Computed values

Calculations on C14H8CdN4O4 (space group P21/c) with r2SCAN+rVV10 shifted to the HSE06 gap yield a refractive index at long wavelengths of 1.82, an electronic permittivity of 3.30, a refractive index at 589 nm of 1.86, a birefringence at long wavelengths of 0.251, a birefringence at 589 nm of 0.285 and a Abbe number of 23.
With r2SCAN+U shifted to the HSE06 gap, we obtain for tetragonal Cl5Rb2SU (space group I4mm) a refractive index at 589 nm (across c) of 1.81 and a refractive index at 589 nm (along c) of 2.01.
Calculations on K2TlAgCl6 (space group P21/c) with r2SCAN+rVV10 yield a field gradient Vzz (K) of -0.59 ×10²¹ V/m², a field gradient's asymmetry (K) of 0.23, a quadrupole coupling size (K) of 0.862 MHz, a highest NQR line (K) of 0.435 MHz, a field gradient Vzz (Tl) of 2.95 ×10²¹ V/m² and a field gradient's asymmetry (Tl) of 0.42.
Calculations on Hf5Co6Al (space group Immm) with r²SCAN yield a net magnetic moment of 0.42 μB/atom.
Calculations on rhombohedral Mg2SbSe (space group R-3m) with r²SCAN yield a mean Bader charge (Mg) of 1.63 e, a mean Bader charge (Sb) of -1.53 e and a mean Bader charge (Se) of -1.73 e.
With r²SCAN, we obtain for cubic Ag7Au (space group Fm-3m) a states at Fermi level with spin-orbit coupling of 0.25 per eV per atom.
With r2SCAN+rVV10, we obtain for P2N6H10S (space group P21/c) an electrons per atom (filled shells, S 3p) of 4.7 and a band centre from the valence band top (filled shells, S 3p) of -1.18 eV.
With r²SCAN, we obtain for orthorhombic Cu3PS2Se2 (space group Pmn21) a distance to the next valence band of 0.08 eV.
With r²SCAN, we obtain for rhombohedral Au4In2LaSc (space group R-3m) (remark: metallic, and in good metals electrons carry most of the heat) a bulk over shear modulus of 3.92, a longitudinal sound speed of 3.23 km/s, a transverse sound speed of 1.41 km/s, a mean sound speed of 1.59 km/s, a Debye temperature of 170 K and a minimum lattice thermal conductivity of 0.44 W/(m K).
With r²SCAN, we obtain for monoclinic Li3PaS6Sc2 (space group C2/m) a calculated band gap with spin-orbit coupling of 0.00 eV.
Calculations on NaGaF4 (space group Pbcn) with r2SCAN shifted to the HSE06 gap yield a refractive index at 589 nm (along a) of 1.40, a refractive index at 589 nm (along b) of 1.40 and a refractive index at 589 nm (along c) of 1.41.
With r²SCAN, we obtain for monoclinic Ag2CaSn2 (space group C2/m) an electrons per atom (filled shells, Ag 4d) of 9.8, a band centre from the Fermi level (filled shells, Ag 4d) of -4.99 eV, an electrons per atom (filled shells, Sn 5s) of 1.6, a band centre from the Fermi level (filled shells, Sn 5s) of -7.53 eV, an electrons per atom (filled shells, Sn 5p) of 3.4 and a band centre from the Fermi level (filled shells, Sn 5p) of -2.49 eV.
With r2SCAN+rVV10, we obtain for trigonal CrS2Se4V2 (space group P3m1) a states at the Fermi level of 0.25 per eV per atom.
Calculations on tetragonal Ga3NbZr4 (space group I4/mcm) with r²SCAN yield a quadrupole coupling size (Nb) of 71.6 MHz and a highest NQR line (Nb) of 11.9 MHz.
Calculations on monoclinic N3PSm (space group C2/c) with r2SCAN shifted to the HSE06 gap (remark: 4f levels left out) yield a calculated onset above band gap of 0.43 eV, an onset of direct absorption at 10 per μm of 3.81 eV, a direct absorption at 589 nm of 0.00 per μm and an efficiency of an ideal solar cell 0.5 μm thick by direct absorption of 9.3 %.
Calculations on Rb4Au2BiSb (space group Amm2) with r2SCAN+rVV10 yield an elastic constant (C11) of 23.6 GPa, an elastic constant (C12) of 5.2 GPa, an elastic constant (C13) of 18.5 GPa, an elastic constant (C22) of 36.0 GPa, an elastic constant (C23) of 11.8 GPa and an elastic constant (C33) of 36.4 GPa.